Simulation summary

Calculations on NiRh2 (P-3m1) with MACE-MPA-0 (machine-learned potential) yield a modulus of rigidity (Hill average) of 122.6 GPa, an isotropic Young's modulus in the Voigt–Reuss–Hill (VRH) scheme of 316.2 GPa, an elastic stiffness coefficient c11 of 442.4 GPa, an elastic stiffness coefficient c12 of 175.6 GPa, an elastic stiffness coefficient c13 of 145.8 GPa and an elastic stiffness coefficient c33 of 437.2 GPa.
With CAM-B3LYP, we obtain for a neutral missing oxygen atom (5-fold site) in SnCoAc2O6 (C2/m) (30-site supercell) (remark: not the ground state) a theoretical width of the largest electronic gap close to E_F of 5.545 eV, a theoretical gap between the highest occupied and lowest unoccupied levels of 5.545 eV, a net magnetic moment of the simulation cell (spin only) of 9 μB and a maximum spin magnetic moment on a single atom of 2.662 μB.
With DFT (PBEsol), we obtain for nitrogen-site carbon (next to 3 Mo and 3 W) in MoW2TaN4 (P-6m2) (1 in every 16 substituted) a DOS near E_F (about ±0.4 eV) of 0.299 states/eV per atom.
With DFT (r2SCAN), we obtain for Si2GeO6 (C2) a volumetric mass density of 3.204 g/cm³, an average nearest-neighbor distance of 1.631 Å, a unit-cell edge length a of 8.649 Å, a length of lattice vector b of 4.903 Å, a cell parameter along the c axis of 5.495 Å and a β (conventional cell) of 90.57 °.
With r2SCAN+rVV10, we obtain for palladium-site zinc in AgPdSrGe2 (I-4m2) (1 in every 5 substituted) a DOS near E_F (about ±0.4 eV) of 0.383 states/eV per atom.
With DFT (r2SCAN), we obtain for a neutral missing titanium atom (site 2 of 2) in Ta3Ti3Si4 (C2) (30-site supercell) a DOS near E_F (about ±0.4 eV) of 0.436 states/eV per atom.
With PET-OMAD-S (machine-learned potential), we obtain for Zr substituting for Sc in ScNbAs (P4/nmm) (1 in 8) a substitution energy of 0.0 eV.
Calculations on tantalum-site scandium (site 1 of 4) in MoNb2Ta5C8 (C2/m) (1 in every 10 substituted) with DFT (r2SCAN) yield a unit-cell edge length a of 10.93 Å, a length of lattice vector b of 6.308 Å, a cell parameter along the c axis of 6.312 Å, a ⟨d_NN⟩ (dopant site, 6-fold coordination) of 2.266 Å and a lattice volume change on a per-atom basis of 0.385 %.
With LDA+SOC, we obtain for neutral antisite gold on the copper sublattice (4-fold site) in Cu3AuBa2As4 (P-4m2) (40-site supercell) a DOS near E_F (about ±0.4 eV) of 0.382 states/eV per atom.
Calculations on B substituting for C (next to 1 Al) in Y3AlC3 (Pmma) (1 in 12) with MACE-MPA-0 (machine-learned potential) yield a substitution energy of 1.1 eV.
Calculations on Zn2Ru2YC (P4/mmm) with OFR2 yield a DOS near E_F (about ±0.4 eV) of 0.474 states/eV per atom.
With DFT (PBEsol), we obtain for sulfur-site oxygen (site 2 of 2) in GaY4AsS2 (P2/m) (1 in every 8 substituted) a DOS near E_F (about ±0.4 eV) of 0.373 states/eV per atom.
With HSE12, we obtain for AgFeKF6 (C2) a maximum spin magnetic moment on a single atom of 4.375 μB.
Calculations on cesium-site barium in PbCsAs (Cm) (1 in every 12 substituted) with hybrid DFT (HSE06) (remark: doubtful: it includes the strain energy of another functional's geometry) yield a substitution energy of -0.4 eV.
Calculations on a neutral missing copper atom (site 3 of 3) in Cu9ScMg2 (C2/m) (36-atom supercell, elemental reference states) with rMS-RPBEl (remark: doubtful: it includes the strain energy of another functional's geometry) yield an E_form of 1.1 eV.
Calculations on silicon-site indium in Sc5Si3 (P63/mcm) (1 in every 12 substituted) with r2SCAN+rVV10+SOC yield a DOS near E_F (about ±0.4 eV) of 0.627 states/eV per atom.